A Se dopant on an As site (next to 4 Ga) in Ga$_{4}$BAs$_{5}$ (I$\bar{4}$, #82) (sublattice concentration 1/15) was studied in hybrid DFT (HSE06) (remark: doubtful: it includes the strain energy of another functional's geometry), where its substitution energy equals 1.00 eV. Within SevenNet-0 (machine-learned potential), a Zn dopant on a Pd site (15-fold site) in Pd$_{4}$V$_{3}$ (Cmmm, #65) (sublattice concentration 1/16) is found to have a substitution energy of -0.01 eV.